At the HSE06 on r²SCAN geometries level, a Ga atom (bonded to 4 O; 3.90 Å from the defect) at an O vacancy holding one H (charge +1; as H on metal; the missing O was bonded to 1 In and 2 Zn; nearest metals Zn at 2.0 Å, In at 2.1 Å, Zn at 2.3 Å, Ga at 2.8 Å and Ga at 3.0 Å) in a-InGaZnO$_4$ (remark: such values missed their lab check; a learned potential made the glass) shows a ⁷¹Ga QCC (C_Q) of 11.6 MHz.
According to LAK on r²SCAN geometries, a Ga atom (bonded to 5 O; to 6 O without the defect; 2.58 Å from the defect) at an O vacancy (charge +2; the missing O was bonded to 4 Ga; nearest metals Ga at 1.9 Å, Ga at 2.1 Å, Ga at 2.4 Å, Ga at 2.6 Å and Ga at 3.1 Å) in a-Ga$_2$O$_3$ (remark: such values missed their lab check; a learned potential made the glass) has a ⁷¹Ga QCC (C_Q) of 16.9 MHz.
At the DFT-r2SCAN level, a Ga atom (bonded to 4 O; 2.33 Å from the defect) at an O vacancy holding two H (charge +2; as one H on metal and a hydroxyl; the missing O was bonded to 1 In, 1 Ga and 2 Zn; nearest metals In at 1.8 Å, Zn at 2.0 Å, Zn at 2.2 Å, Ga at 2.4 Å and Zn at 3.6 Å) in amorphous mixed oxide of indium, gallium and zinc in the atomic proportions 2:1:1 (remark: such values missed their lab check; a learned potential made the glass) shows a ⁷¹Ga QCC (C_Q) of 20.5 MHz and an electric field gradient asymmetry parameter of 0.46.